{"formula": "GaPtZr2", "sg": "P21/m", "xc": "r²SCAN", "volume [Å^3/atom]": 19.4}
{"formula": "SrAgSbSe3", "sg": "P21/m", "xc": "HSE06", "calculated direct band gap [eV]": 1.41, "calculated energy gap including spin-orbit interaction [eV]": 1.21, "calculated direct gap Eg,dir with spin-orbit coupling included [eV]": 1.31}